First-principles data

1. elementary step CoCl2* → CoCl* + Cl* on CoAl(110) (Al/Co termination) precovered with 6.6 Cl nm⁻², supercell area of 0.91 nm²: rev-vdW-DF2 (remark: the saddle has no imaginary mode on a rigid slab) Co-Cl distance in the transition state (breaking bond) 3.32 Å, net Bader charge on the adsorbate in the transition state -1.30 e, zero-point correction to the forward barrier -0.01 eV